GGA-PBE run on In₆GaSb₇ (space group R3m, rhombohedral), (0001) biaxial strain, ε = -0.8% finished: strain energy Es = 1.187 meV atom⁻¹, average in-plane normal stress (+ tensile, − compressive) = -0.671 GPa
GGA-PBE run on Ga₃AlN₄ (space group Cm, monoclinic), (010) biaxial strain, ε = -2% finished: average volume per atom = 11.2 Å³/atom